Simulation summary

## O vacancy in the vicinity of the a-InGa3Zn2O8/a-Al2O3 interface, 5.0 Å into the amorphous InGa3Zn2O8 from interface 1, at a site bonded to 2 Ga + 2 Zn
HISS results
remark: one site in one model; a metastable level in HSE06; includes a wider rearrangement of the stack; the same calculation in HSE06 missed its lab check
(+1/0) charge transition level above the a-InGa3Zn2O8 VBM: 2.64 eV